First-principles data

Calculations on orthorhombic RuFeCS [Pmn2₁, orthorhombic] with DFT (PBEsol) yield a magnetic moment per atom of 0.2 μB/atom. With PET-OMat-S (machine-learned potential), we obtain for HfPd5 [F-43m] (at 5 GPa) a mean atomic volume of 16 Å³/atom. Calculations on Au3Pd4Sn2 [P-3m1] (on the lattice of Au3In4Sn2) with SCAN yield a density of electronic states g(E) within roughly 0.2 eV on either side of the Fermi level of 0.397 states/eV per atom. With DFT-LDA, we obtain for trigonal LaAlInN₃ [P3m1, trigonal] a directional harmonic mean hole mass ⟨1/m_h*⟩⁻¹ of 0.646 mₑ.